{"compound": "Ba2Pd5P4", "space_group": "Fmmm", "method": "DFT-r2SCAN", "nearest neighbours (Pd–P) [Å]": 2.41, "nearest neighbours (Ba–P) [Å]": 3.40}
{"compound": "C₁₂H₁₀BiI₃N₂", "space_group": "No. 2", "method": "r2SCAN+rVV10", "nearest neighbours (H–C) [Å]": 1.08, "nearest neighbours (N–C) [Å]": 1.34, "nearest neighbours (C–C) [Å]": 1.35, "nearest neighbours (N–Bi) [Å]": 2.52, "nearest neighbours (H–I) [Å]": 2.91, "nearest neighbours (Bi–I) [Å]": 2.92}